Relaxed structures from a DFT study of the etch step (*N)2Si(OH)2 + H2O(g) + H2O(g) → (*N)Si(OH)3 + *NH + H2O(g) (H2O breaking the Si-N back bond, with a second H2O as the proton's relay; once the site has reacted with 1 H2O; the site also has a dative bond to *NH2) on β-Si3N4(0001) with 6.0 OH and 6.0 NH per nm²

They can include metastable forms, forms that only their symmetry keeps from distorting, and reference structures, such as a clean host or a free molecule. Many lattices were held, and may come from another functional. Learned potentials proposed many of the starting structures, and made any amorphous part.

A slab (42 H, 60 N, 12 O and 45 Si atoms), relaxed in r2SCAN+rVV10 with the first 60 atoms held:
159
Lattice="13.1581 0 0 -6.5791 11.3953 0 0 0 25" pbc="T T F"
H 10.907 0.976 6
H 6.859 1.361 6
H 1.971 1.461 6
H 4.328 4.775 6
H 0.28 5.159 6
H 8.55 5.26 6
H -2.251 8.573 6
H 6.859 8.958 6
H 1.971 9.058 6
H 4.546 1.866 6.36
H -0.657 2.727 6.36
H 9.269 3.005 6.359
H -2.033 5.664 6.36
H 5.922 6.525 6.36
H 2.689 6.803 6.359
H 4.546 9.463 6.36
H -0.657 10.323 6.36
H -3.89 10.602 6.359
N 8.772 0 7.197
Si 10.487 0.212 7.197
Si 7.731 1.379 7.197
Si 1.52 2.207 7.197
N -0.203 2.392 7.197
N 4.609 2.426 7.197
N 8.752 2.779 7.197
N 2.193 3.798 7.197
Si 3.908 4.011 7.197
Si 1.152 5.177 7.197
Si 8.099 6.006 7.197
N -1.97 6.225 7.197
N 6.376 6.191 7.197
N 2.173 6.577 7.197
N -4.386 7.597 7.197
Si -2.672 7.809 7.197
Si 7.731 8.975 7.197
Si 1.52 9.804 7.197
N -0.203 9.989 7.197
N 4.609 10.023 7.197
N -4.406 10.375 7.197
N 4.386 0 8.649
N 10.985 1.02 8.649
N 1.97 1.372 8.649
N 6.783 1.406 8.649
Si 5.059 1.591 8.649
Si -1.152 2.42 8.649
Si 9.251 3.586 8.649
N -2.193 3.799 8.649
N 4.406 4.818 8.649
N 0.203 5.205 8.649
N 8.549 5.171 8.649
Si -1.52 5.389 8.649
Si 5.427 6.218 8.649
Si 2.672 7.384 8.649
N 4.386 7.597 8.649
N -2.173 8.617 8.649
N 1.97 8.969 8.649
N 6.782 9.003 8.649
Si 5.059 9.188 8.649
Si -1.152 10.017 8.649
Si -3.908 11.183 8.649
Si 10.502 0.195 10.105
Si 7.743 1.377 10.09
Si 1.52 2.19 10.144
N -0.217 2.407 10.104
N 4.618 2.413 10.092
N 8.758 2.783 10.089
N 2.191 3.787 10.118
Si 3.908 3.997 10.096
Si 1.162 5.176 10.093
Si 8.072 6.009 10.097
N -1.969 6.216 10.088
N 6.348 6.189 10.106
N 2.183 6.582 10.094
N 8.769 7.595 10.122
Si -2.67 7.802 10.095
Si 7.742 8.99 10.096
Si 1.508 9.801 10.098
N -0.216 9.991 10.097
N 4.628 10.007 10.109
N -4.384 10.381 10.093
N 2.205 11.389 10.118
N 6.808 1.407 11.534
Si -1.216 2.444 11.505
Si 9.21 3.604 11.548
N 4.371 4.801 11.549
N 0.207 5.207 11.541
N 8.494 5.167 11.546
Si -1.511 5.398 11.54
N -2.148 8.577 11.549
N 1.941 8.957 11.544
N 4.399 0.003 11.647
N 11.008 1.002 11.568
N 1.928 1.35 11.605
Si 5.09 1.594 11.553
N 10.924 3.824 11.605
Si 5.396 6.188 11.571
Si 2.671 7.391 11.556
N 6.809 9.018 11.552
Si 5.088 9.185 11.579
Si -1.161 10 11.56
Si -3.9 11.193 11.559
N 4.388 7.599 11.667
N 4.633 2.473 12.945
N -4.31 10.237 12.929
Si 10.479 0.22 13.039
Si 7.733 1.341 13.001
N -0.296 2.631 13.018
N 8.754 2.721 12.952
Si 3.82 3.977 13
Si 1.18 5.118 12.987
Si 8.095 5.987 13.023
N -2.002 6.223 12.971
N 6.395 6.198 12.979
N 2.189 6.5 12.952
Si -2.683 7.802 13.013
Si 7.759 8.915 13.002
Si 1.537 9.799 13.007
N -0.168 10.002 12.972
N 4.571 10.039 12.99
N 2.116 3.703 13.133
N 8.781 7.551 13.148
N 2.195 11.377 13.119
Si 1.458 1.972 13.228
H -0.453 3.567 13.393
H 4.145 1.864 13.614
H 9.524 2.635 13.617
H -2.508 5.601 13.604
H 2.962 6.404 13.614
H 4.091 9.408 13.634
H -3.556 10.181 13.612
H -0.46 10.733 13.625
H -0.842 2.028 13.665
H 6.08 6.894 13.656
O 0.523 0.651 13.827
H -5.512 11.244 13.82
H -0.567 5.805 14.149
H 6.019 1.944 14.204
H 8.427 4.196 14.235
H 1.879 8.014 14.235
H -1.298 8.989 14.216
H 6.086 9.601 14.249
O 10.883 1.196 14.272
O 6.751 1.308 14.305
O 4.252 4.868 14.311
H 5.183 5.137 14.272
O 8.63 5.144 14.316
O 0.165 5.168 14.294
O -2.207 8.654 14.322
O 6.79 8.932 14.314
O 2.066 8.966 14.309
O 2.629 1.659 14.468
H 2.392 0.864 14.955
H 11.354 0.952 15.132
H 0.493 3.899 15.726
H 1.601 2.838 15.818
O 0.719 3.059 16.157
H -0.328 1.674 16.351
O 12.201 0.92 16.451
H 11.723 1.09 17.268

A slab (40 H, 60 N, 11 O and 45 Si atoms), relaxed in r2SCAN+rVV10 with the first 60 atoms held:
156
Lattice="13.1581 0 0 -6.5791 11.3953 0 0 0 25" pbc="T T F"
H 10.907 0.976 6
H 6.859 1.361 6
H 1.971 1.461 6
H 4.328 4.775 6
H 0.28 5.159 6
H 8.55 5.26 6
H -2.251 8.573 6
H 6.859 8.958 6
H 1.971 9.058 6
H 4.546 1.866 6.36
H -0.657 2.727 6.36
H 9.269 3.005 6.359
H -2.033 5.664 6.36
H 5.922 6.525 6.36
H 2.689 6.803 6.359
H 4.546 9.463 6.36
H -0.657 10.323 6.36
H -3.89 10.602 6.359
N 8.772 0 7.197
Si 10.487 0.212 7.197
Si 7.731 1.379 7.197
Si 1.52 2.207 7.197
N -0.203 2.392 7.197
N 4.609 2.426 7.197
N 8.752 2.779 7.197
N 2.193 3.798 7.197
Si 3.908 4.011 7.197
Si 1.152 5.177 7.197
Si 8.099 6.006 7.197
N -1.97 6.225 7.197
N 6.376 6.191 7.197
N 2.173 6.577 7.197
N -4.386 7.597 7.197
Si -2.672 7.809 7.197
Si 7.731 8.975 7.197
Si 1.52 9.804 7.197
N -0.203 9.989 7.197
N 4.609 10.023 7.197
N -4.406 10.375 7.197
N 4.386 0 8.649
N 10.985 1.02 8.649
N 1.97 1.372 8.649
N 6.783 1.406 8.649
Si 5.059 1.591 8.649
Si -1.152 2.42 8.649
Si 9.251 3.586 8.649
N -2.193 3.799 8.649
N 4.406 4.818 8.649
N 0.203 5.205 8.649
N 8.549 5.171 8.649
Si -1.52 5.389 8.649
Si 5.427 6.218 8.649
Si 2.672 7.384 8.649
N 4.386 7.597 8.649
N -2.173 8.617 8.649
N 1.97 8.969 8.649
N 6.782 9.003 8.649
Si 5.059 9.188 8.649
Si -1.152 10.017 8.649
Si -3.908 11.183 8.649
N 8.791 0.003 10.134
Si 10.513 0.203 10.114
Si 7.747 1.388 10.095
Si 1.508 2.205 10.091
N -0.216 2.405 10.107
N 4.635 2.416 10.095
N 8.764 2.79 10.097
N 2.194 3.789 10.141
Si 3.915 3.995 10.108
Si 1.159 5.178 10.107
Si 8.072 6 10.102
N -1.956 6.229 10.089
N 6.344 6.169 10.108
N 2.176 6.585 10.093
N 8.764 7.587 10.112
Si -2.676 7.807 10.093
Si 7.741 8.98 10.094
Si 1.515 9.806 10.099
N -0.211 9.992 10.096
N 4.622 10.007 10.102
N -4.389 10.373 10.093
N 1.993 1.327 11.467
N 6.818 1.419 11.55
Si -1.171 2.45 11.548
Si -1.504 5.415 11.548
N -2.204 8.629 11.533
N 1.955 8.965 11.546
N 6.803 9.025 11.545
N 11.048 0.993 11.592
Si 5.097 1.591 11.557
Si 9.238 3.619 11.553
N -2.209 3.826 11.585
N 4.353 4.786 11.582
N 0.222 5.188 11.568
N 8.51 5.176 11.555
Si 5.398 6.171 11.578
Si 2.673 7.391 11.55
N 4.39 7.581 11.646
Si 5.086 9.161 11.551
Si -1.154 9.997 11.56
Si -3.88 11.169 11.551
N -2.166 11.392 11.667
H 2.355 1.999 12.139
N 4.567 2.45 12.935
N -2.007 6.29 12.908
N 2.213 6.497 12.944
Si 10.496 0.178 13.038
Si 7.752 1.353 13.012
N 8.783 2.721 12.953
Si 1.151 5.164 13.045
Si 8.125 6.014 13.03
N 6.412 6.205 12.969
Si -2.695 7.829 13.003
Si 7.731 8.954 13.013
Si 1.549 9.802 13.014
N -0.15 10.001 12.963
N 4.565 9.992 12.963
N -4.41 10.347 12.977
N -0.366 2.699 13.14
Si 3.821 3.984 13.064
N 8.767 7.604 13.135
N 2.215 11.386 13.153
N 2.104 3.738 13.341
H -0.634 3.656 13.374
H 4.127 1.841 13.636
H 2.979 6.427 13.615
H 6.096 6.905 13.642
H 4.077 9.364 13.604
H -0.47 10.698 13.636
H -1.016 2.176 13.743
H 9.501 2.739 13.675
H -3.659 10.278 13.665
H -1.765 5.86 13.794
H 1.127 0.124 13.968
H 6.032 1.959 14.232
H 5.267 5.161 14.219
H 5.996 9.534 14.211
O 6.769 1.329 14.316
Si 1.327 2.389 14.285
H 8.326 4.269 14.34
O 4.345 4.871 14.337
O 0.116 5.349 14.304
H 1.847 8.022 14.262
O -2.238 8.682 14.319
H -1.303 8.938 14.275
O 6.751 8.928 14.318
O 2.074 8.965 14.315
O 0.618 0.835 14.417
O 11.054 0.924 14.389
O 8.593 5.197 14.359
H 11.992 0.678 14.589
O 2.83 1.809 14.834
H 0.281 4.736 15.053
H 2.72 1.031 15.389
O 0.633 3.171 15.589
H 0.361 2.607 16.318

A slab (40 H, 60 N, 11 O and 45 Si atoms), relaxed in r2SCAN+rVV10 with the first 60 atoms held:
156
Lattice="13.1581 0 0 -6.5791 11.3953 0 0 0 25" pbc="T T F"
H 10.907 0.976 6
H 6.859 1.361 6
H 1.971 1.461 6
H 4.328 4.775 6
H 0.28 5.159 6
H 8.55 5.26 6
H -2.251 8.573 6
H 6.859 8.958 6
H 1.971 9.058 6
H 4.546 1.866 6.36
H -0.657 2.727 6.36
H 9.269 3.005 6.359
H -2.033 5.664 6.36
H 5.922 6.525 6.36
H 2.689 6.803 6.359
H 4.546 9.463 6.36
H -0.657 10.323 6.36
H -3.89 10.602 6.359
N 8.772 0 7.197
Si 10.487 0.212 7.197
Si 7.731 1.379 7.197
Si 1.52 2.207 7.197
N -0.203 2.392 7.197
N 4.609 2.426 7.197
N 8.752 2.779 7.197
N 2.193 3.798 7.197
Si 3.908 4.011 7.197
Si 1.152 5.177 7.197
Si 8.099 6.006 7.197
N -1.97 6.225 7.197
N 6.376 6.191 7.197
N 2.173 6.577 7.197
N -4.386 7.597 7.197
Si -2.672 7.809 7.197
Si 7.731 8.975 7.197
Si 1.52 9.804 7.197
N -0.203 9.989 7.197
N 4.609 10.023 7.197
N -4.406 10.375 7.197
N 4.386 0 8.649
N 10.985 1.02 8.649
N 1.97 1.372 8.649
N 6.783 1.406 8.649
Si 5.059 1.591 8.649
Si -1.152 2.42 8.649
Si 9.251 3.586 8.649
N -2.193 3.799 8.649
N 4.406 4.818 8.649
N 0.203 5.205 8.649
N 8.549 5.171 8.649
Si -1.52 5.389 8.649
Si 5.427 6.218 8.649
Si 2.672 7.384 8.649
N 4.386 7.597 8.649
N -2.173 8.617 8.649
N 1.97 8.969 8.649
N 6.782 9.003 8.649
Si 5.059 9.188 8.649
Si -1.152 10.017 8.649
Si -3.908 11.183 8.649
N 8.767 0 10.115
Si 10.486 0.19 10.092
Si 7.746 1.398 10.096
Si 1.503 2.209 10.089
N -0.221 2.388 10.097
N 4.635 2.424 10.098
N 8.768 2.798 10.103
Si 3.917 4.002 10.107
Si 1.16 5.181 10.114
Si 8.089 6.008 10.098
N -1.93 6.22 10.107
N 6.358 6.185 10.096
N 2.174 6.588 10.099
N -4.385 7.596 10.112
Si -2.664 7.8 10.099
Si 7.738 8.984 10.101
Si 1.503 9.807 10.095
N -0.219 9.996 10.096
N 4.608 10.002 10.096
N -4.391 10.381 10.095
N 2.199 3.793 10.163
N 10.976 0.983 11.54
N 2.017 1.347 11.468
Si -1.201 2.397 11.534
N 8.567 5.2 11.54
N -2.195 8.634 11.533
N 1.938 8.973 11.547
N 6.81 1.436 11.55
Si 5.097 1.594 11.551
Si 9.251 3.625 11.566
N 4.38 4.818 11.571
N 0.254 5.162 11.598
Si -1.484 5.395 11.58
Si 5.429 6.22 11.564
Si 2.666 7.409 11.551
N 4.381 7.6 11.646
N 6.799 9.046 11.552
Si 5.079 9.185 11.564
Si -1.156 10.004 11.56
Si -3.882 11.171 11.552
N 4.41 0.008 11.673
N -2.184 3.805 11.653
H 2.394 1.998 12.152
H 0.61 1.864 12.858
N 4.549 2.458 12.947
N 6.469 6.243 12.893
N -1.993 6.305 12.916
Si 10.457 0.22 13.023
Si 7.739 1.371 13.017
N -0.291 2.308 12.997
N 8.761 2.744 12.965
Si 8.151 6.048 13.011
N 2.197 6.525 12.961
Si -2.683 7.847 13.01
Si 7.717 8.978 13.035
Si 1.535 9.814 13.015
N -0.164 10.011 12.966
N 4.552 10.038 12.963
N -4.423 10.386 12.99
Si 3.956 4.066 13.058
Si 1.162 5.171 13.085
N -4.375 7.642 13.141
N 8.761 0 13.152
H -0.208 3.196 13.471
N 2.253 3.858 13.532
H 4.109 1.799 13.588
H 9.518 2.679 13.647
H 2.979 6.479 13.614
H 4.114 9.408 13.635
H -0.479 10.72 13.629
H -3.655 10.269 13.656
H -1.89 5.818 13.798
H 6 6.424 13.773
H 11.79 1.548 14.02
H 1.921 0.573 14.102
H 6.032 2.004 14.225
O 10.948 1.092 14.309
O 6.743 1.348 14.316
H 8.377 4.283 14.272
O 4.579 4.976 14.274
O 8.603 5.223 14.341
O 0.071 5.25 14.301
H 1.824 8.036 14.255
O -2.219 8.706 14.321
H -1.29 8.979 14.253
O 2.05 8.978 14.323
H 6.027 9.619 14.258
O 6.763 8.993 14.353
O 2.354 1.25 14.665
Si 2.095 2.827 14.914
H 4.302 4.634 15.14
H 0.203 4.656 15.06
O 0.691 3.089 15.724
H 0.056 2.369 15.789
O 3.318 3.273 15.92
H 3.525 2.678 16.647

A slab (40 H, 60 N, 11 O and 45 Si atoms), relaxed in r2SCAN+rVV10 with the first 60 atoms held:
156
Lattice="13.1581 0 0 -6.5791 11.3953 0 0 0 25" pbc="T T F"
H 10.907 0.976 6
H 6.859 1.361 6
H 1.971 1.461 6
H 4.328 4.775 6
H 0.28 5.159 6
H 8.55 5.26 6
H -2.251 8.573 6
H 6.859 8.958 6
H 1.971 9.058 6
H 4.546 1.866 6.36
H -0.657 2.727 6.36
H 9.269 3.005 6.359
H -2.033 5.664 6.36
H 5.922 6.525 6.36
H 2.689 6.803 6.359
H 4.546 9.463 6.36
H -0.657 10.323 6.36
H -3.89 10.602 6.359
N 8.772 0 7.197
Si 10.487 0.212 7.197
Si 7.731 1.379 7.197
Si 1.52 2.207 7.197
N -0.203 2.392 7.197
N 4.609 2.426 7.197
N 8.752 2.779 7.197
N 2.193 3.798 7.197
Si 3.908 4.011 7.197
Si 1.152 5.177 7.197
Si 8.099 6.006 7.197
N -1.97 6.225 7.197
N 6.376 6.191 7.197
N 2.173 6.577 7.197
N -4.386 7.597 7.197
Si -2.672 7.809 7.197
Si 7.731 8.975 7.197
Si 1.52 9.804 7.197
N -0.203 9.989 7.197
N 4.609 10.023 7.197
N -4.406 10.375 7.197
N 4.386 0 8.649
N 10.985 1.02 8.649
N 1.97 1.372 8.649
N 6.783 1.406 8.649
Si 5.059 1.591 8.649
Si -1.152 2.42 8.649
Si 9.251 3.586 8.649
N -2.193 3.799 8.649
N 4.406 4.818 8.649
N 0.203 5.205 8.649
N 8.549 5.171 8.649
Si -1.52 5.389 8.649
Si 5.427 6.218 8.649
Si 2.672 7.384 8.649
N 4.386 7.597 8.649
N -2.173 8.617 8.649
N 1.97 8.969 8.649
N 6.782 9.003 8.649
Si 5.059 9.188 8.649
Si -1.152 10.017 8.649
Si -3.908 11.183 8.649
N 8.789 0.005 10.131
Si 10.509 0.202 10.111
Si 7.746 1.392 10.095
Si 1.513 2.205 10.088
N -0.214 2.405 10.108
N 4.629 2.42 10.092
N 8.773 2.791 10.101
N 2.193 3.79 10.137
Si 3.913 3.998 10.107
Si 1.16 5.179 10.105
Si 8.072 5.998 10.105
N -1.96 6.22 10.093
N 6.343 6.17 10.111
N 2.178 6.586 10.095
N 8.761 7.586 10.116
Si -2.678 7.803 10.092
Si 7.739 8.981 10.098
Si 1.513 9.808 10.098
N -0.211 9.992 10.095
N 4.62 10.007 10.104
N -4.384 10.366 10.087
N 1.977 1.314 11.455
N 6.809 1.431 11.542
Si -1.164 2.43 11.544
N -2.201 8.623 11.53
N 1.948 8.965 11.544
Si -3.878 11.166 11.543
N 11.042 0.99 11.59
Si 5.089 1.599 11.555
Si 9.243 3.614 11.565
N -2.191 3.81 11.627
N 4.346 4.793 11.579
N 0.224 5.188 11.565
N 8.518 5.175 11.557
Si -1.5 5.41 11.554
Si 5.394 6.176 11.58
Si 2.672 7.396 11.552
N 6.804 9.042 11.555
Si 5.085 9.175 11.564
Si -1.159 9.998 11.556
N 4.413 0.002 11.654
N 4.39 7.592 11.655
H 2.293 1.968 12.166
N 4.563 2.452 12.944
N -2.015 6.285 12.908
Si 10.459 0.194 13.038
Si 7.731 1.356 13.009
N 8.771 2.719 12.958
Si 1.158 5.168 13.039
Si 8.123 6.019 13.031
N 6.411 6.206 12.969
N 2.207 6.513 12.952
Si -2.699 7.824 13
Si 7.736 8.978 13.024
Si 1.531 9.799 13.009
N -0.168 9.994 12.966
N 4.56 10.018 12.979
N -4.357 10.332 12.978
Si 3.8 3.982 13.056
N 8.76 7.611 13.142
N 2.183 11.383 13.124
N -0.338 2.617 13.177
N 2.092 3.74 13.335
H -0.554 3.599 13.393
H 4.038 1.819 13.565
H 2.983 6.424 13.611
H 6.093 6.902 13.645
H 4.071 9.385 13.616
H -3.551 10.151 13.583
H -0.477 10.707 13.63
H -1.072 2.141 13.734
H 9.489 2.711 13.68
H -1.818 5.836 13.796
H 2.3 0.451 14.097
H 5.98 1.931 14.189
H 5.254 5.145 14.219
H 5.998 9.582 14.185
O 6.739 1.328 14.304
O 2.555 1.367 14.332
Si 1.234 2.375 14.293
H 8.334 4.269 14.332
O 4.328 4.869 14.33
O 0.087 5.298 14.281
H 1.86 8.024 14.251
O -2.239 8.68 14.314
H -1.308 8.954 14.255
O 2.066 8.972 14.313
O 6.748 8.975 14.324
O 10.904 1.023 14.372
O 8.595 5.199 14.357
H 11.812 0.83 14.754
O 0.228 1.019 14.925
H 0.391 4.77 15.054
H 0.714 0.397 15.474
O 1.007 3.311 15.662
H 0.518 2.841 16.344

A slab (40 H, 60 N, 11 O and 45 Si atoms), relaxed in r2SCAN+rVV10 with the first 60 atoms held:
156
Lattice="13.1581 0 0 -6.5791 11.3953 0 0 0 25" pbc="T T F"
H 10.907 0.976 6
H 6.859 1.361 6
H 1.971 1.461 6
H 4.328 4.775 6
H 0.28 5.159 6
H 8.55 5.26 6
H -2.251 8.573 6
H 6.859 8.958 6
H 1.971 9.058 6
H 4.546 1.866 6.36
H -0.657 2.727 6.36
H 9.269 3.005 6.359
H -2.033 5.664 6.36
H 5.922 6.525 6.36
H 2.689 6.803 6.359
H 4.546 9.463 6.36
H -0.657 10.323 6.36
H -3.89 10.602 6.359
N 8.772 0 7.197
Si 10.487 0.212 7.197
Si 7.731 1.379 7.197
Si 1.52 2.207 7.197
N -0.203 2.392 7.197
N 4.609 2.426 7.197
N 8.752 2.779 7.197
N 2.193 3.798 7.197
Si 3.908 4.011 7.197
Si 1.152 5.177 7.197
Si 8.099 6.006 7.197
N -1.97 6.225 7.197
N 6.376 6.191 7.197
N 2.173 6.577 7.197
N -4.386 7.597 7.197
Si -2.672 7.809 7.197
Si 7.731 8.975 7.197
Si 1.52 9.804 7.197
N -0.203 9.989 7.197
N 4.609 10.023 7.197
N -4.406 10.375 7.197
N 4.386 0 8.649
N 10.985 1.02 8.649
N 1.97 1.372 8.649
N 6.783 1.406 8.649
Si 5.059 1.591 8.649
Si -1.152 2.42 8.649
Si 9.251 3.586 8.649
N -2.193 3.799 8.649
N 4.406 4.818 8.649
N 0.203 5.205 8.649
N 8.549 5.171 8.649
Si -1.52 5.389 8.649
Si 5.427 6.218 8.649
Si 2.672 7.384 8.649
N 4.386 7.597 8.649
N -2.173 8.617 8.649
N 1.97 8.969 8.649
N 6.782 9.003 8.649
Si 5.059 9.188 8.649
Si -1.152 10.017 8.649
Si -3.908 11.183 8.649
N 8.792 0.005 10.137
Si 10.515 0.205 10.117
Si 7.745 1.389 10.096
Si 1.507 2.205 10.091
N -0.218 2.406 10.114
N 4.635 2.415 10.098
N 8.762 2.791 10.097
N 2.194 3.789 10.14
Si 3.915 3.993 10.107
Si 1.159 5.177 10.105
Si 8.072 5.999 10.103
N -1.959 6.229 10.086
N 6.343 6.168 10.109
N 2.178 6.584 10.092
N 8.763 7.586 10.112
Si -2.678 7.807 10.091
Si 7.741 8.978 10.093
Si 1.517 9.808 10.099
N -0.209 9.991 10.095
N 4.623 10.008 10.103
N -4.386 10.368 10.088
N 1.997 1.319 11.459
Si -1.507 5.416 11.544
Si 2.675 7.391 11.548
N -2.203 8.627 11.531
N 1.958 8.966 11.545
N 6.805 9.026 11.545
Si -3.873 11.164 11.542
N 11.051 0.994 11.597
N 6.816 1.423 11.553
Si 5.093 1.588 11.56
Si -1.173 2.455 11.56
Si 9.236 3.618 11.553
N 10.945 3.829 11.578
N 4.357 4.779 11.583
N 0.218 5.191 11.562
N 8.507 5.175 11.555
Si 5.398 6.168 11.579
N 4.392 7.58 11.645
Si 5.087 9.16 11.552
Si -1.15 9.992 11.559
N -2.162 11.388 11.664
H 2.342 1.989 12.142
N 4.545 2.436 12.943
N -2.006 6.288 12.907
N 2.212 6.499 12.939
Si 10.498 0.176 13.041
Si 7.753 1.352 13.014
N 8.784 2.72 12.953
Si 1.145 5.169 13.038
Si 8.123 6.011 13.032
N 6.409 6.202 12.973
Si -2.695 7.825 13.002
Si 7.735 8.953 13.012
Si 1.552 9.801 13.014
N -0.148 9.996 12.962
N 4.566 9.991 12.965
N -4.389 10.335 12.967
Si 3.809 3.979 13.061
N 8.767 7.6 13.135
N -0.403 2.736 13.175
N 2.216 11.385 13.152
N 2.093 3.738 13.317
H -0.699 3.689 13.391
H 4.113 1.832 13.649
H 2.976 6.425 13.612
H 6.096 6.907 13.642
H 4.081 9.362 13.607
H -3.634 10.254 13.65
H -0.469 10.693 13.635
H 9.499 2.742 13.677
H -1.047 2.199 13.774
H -1.748 5.867 13.793
H 1.22 0.135 13.853
H 6.029 1.958 14.229
H 5.252 5.162 14.214
H 6.007 9.548 14.207
O 0.667 0.838 14.266
O 6.767 1.329 14.316
Si 1.293 2.409 14.275
H 8.327 4.266 14.342
O 4.333 4.865 14.336
O 0.127 5.366 14.307
H 1.847 8.018 14.256
O -2.236 8.68 14.317
H -1.3 8.933 14.274
O 6.755 8.935 14.316
O 2.075 8.961 14.314
O 11.044 0.923 14.397
O 8.596 5.194 14.358
H 11.969 0.673 14.62
O 2.781 1.929 14.966
H 0.255 4.694 15.018
H 2.679 1.113 15.467
O 0.509 3.136 15.575
H 1.039 3.097 16.377

A slab (40 H, 60 N, 11 O and 45 Si atoms), relaxed in r2SCAN+rVV10 with the first 60 atoms held:
156
Lattice="13.1581 0 0 -6.5791 11.3953 0 0 0 25" pbc="T T F"
H 10.907 0.976 6
H 6.859 1.361 6
H 1.971 1.461 6
H 4.328 4.775 6
H 0.28 5.159 6
H 8.55 5.26 6
H -2.251 8.573 6
H 6.859 8.958 6
H 1.971 9.058 6
H 4.546 1.866 6.36
H -0.657 2.727 6.36
H 9.269 3.005 6.359
H -2.033 5.664 6.36
H 5.922 6.525 6.36
H 2.689 6.803 6.359
H 4.546 9.463 6.36
H -0.657 10.323 6.36
H -3.89 10.602 6.359
N 8.772 0 7.197
Si 10.487 0.212 7.197
Si 7.731 1.379 7.197
Si 1.52 2.207 7.197
N -0.203 2.392 7.197
N 4.609 2.426 7.197
N 8.752 2.779 7.197
N 2.193 3.798 7.197
Si 3.908 4.011 7.197
Si 1.152 5.177 7.197
Si 8.099 6.006 7.197
N -1.97 6.225 7.197
N 6.376 6.191 7.197
N 2.173 6.577 7.197
N -4.386 7.597 7.197
Si -2.672 7.809 7.197
Si 7.731 8.975 7.197
Si 1.52 9.804 7.197
N -0.203 9.989 7.197
N 4.609 10.023 7.197
N -4.406 10.375 7.197
N 4.386 0 8.649
N 10.985 1.02 8.649
N 1.97 1.372 8.649
N 6.783 1.406 8.649
Si 5.059 1.591 8.649
Si -1.152 2.42 8.649
Si 9.251 3.586 8.649
N -2.193 3.799 8.649
N 4.406 4.818 8.649
N 0.203 5.205 8.649
N 8.549 5.171 8.649
Si -1.52 5.389 8.649
Si 5.427 6.218 8.649
Si 2.672 7.384 8.649
N 4.386 7.597 8.649
N -2.173 8.617 8.649
N 1.97 8.969 8.649
N 6.782 9.003 8.649
Si 5.059 9.188 8.649
Si -1.152 10.017 8.649
Si -3.908 11.183 8.649
Si 10.492 0.193 10.095
Si 7.748 1.393 10.093
Si 1.495 2.205 10.094
N -0.226 2.393 10.096
N 4.634 2.423 10.097
N 8.765 2.797 10.101
Si 3.913 4.001 10.111
Si 1.158 5.179 10.113
Si 8.087 6.008 10.098
N -1.937 6.221 10.103
N 6.356 6.185 10.098
N 2.179 6.583 10.094
N 8.77 7.596 10.113
Si -2.666 7.8 10.097
Si 7.741 8.987 10.1
Si 1.508 9.804 10.096
N -0.215 9.994 10.095
N 4.613 10.003 10.1
N -4.379 10.374 10.094
N 2.194 11.393 10.117
N 2.196 3.79 10.166
N 1.982 1.323 11.465
N 6.812 1.427 11.547
Si 5.096 1.589 11.544
Si -1.188 2.414 11.544
N 8.56 5.202 11.542
N -2.195 8.632 11.533
N 1.944 8.963 11.546
Si -3.878 11.178 11.548
N 10.985 0.987 11.552
Si 9.25 3.628 11.559
N -2.193 3.81 11.632
N 4.382 4.807 11.582
N 0.245 5.172 11.584
Si -1.486 5.392 11.571
Si 5.427 6.212 11.568
Si 2.665 7.39 11.553
N 4.382 7.596 11.649
N 6.807 9.058 11.558
Si 5.085 9.178 11.562
Si -1.154 9.999 11.555
N 4.416 0.003 11.667
H 2.144 1.964 12.236
N 4.569 2.452 12.939
N 6.468 6.248 12.898
N -1.995 6.294 12.913
N 2.194 6.482 12.944
Si 10.461 0.208 13.011
Si 7.745 1.366 13.007
N -0.251 2.486 12.961
N 8.764 2.74 12.959
Si 8.149 6.051 13.012
Si -2.674 7.835 13.007
Si 7.729 8.987 13.038
Si 1.538 9.803 13.008
N -0.16 10.006 12.963
N 4.566 10.032 12.971
N -4.385 10.393 13.008
Si 3.955 4.047 13.07
Si 1.139 5.123 13.075
N -4.369 7.646 13.143
N 2.186 11.388 13.14
H 0.279 1.674 13.239
N 2.262 3.834 13.534
H 4.242 1.803 13.647
H 2.962 6.448 13.614
H 4.101 9.406 13.63
H -3.584 10.208 13.618
H -0.475 10.714 13.625
H 9.507 2.711 13.655
H -0.74 2.897 13.744
H -1.791 5.843 13.798
H 5.999 6.431 13.778
H 1.867 0.437 14.033
H 1.83 8.018 14.236
H -1.272 8.962 14.242
H 6 9.593 14.211
O 6.767 1.347 14.325
H 6.104 2.052 14.276
H 8.353 4.288 14.275
O 4.595 4.938 14.299
O 8.59 5.225 14.347
O 0.089 5.304 14.313
O -2.203 8.695 14.318
O 2.055 8.961 14.311
O 10.879 1.01 14.384
O 6.77 9.015 14.352
H 11.825 1.067 14.545
O 1.654 1.182 14.658
Si 2.036 2.744 14.847
H 0.238 4.726 15.08
H 4.368 4.557 15.158
O 3.473 2.806 15.668
O 0.839 3.313 15.83
H 3.637 2.1 16.3
H 0.452 2.689 16.45
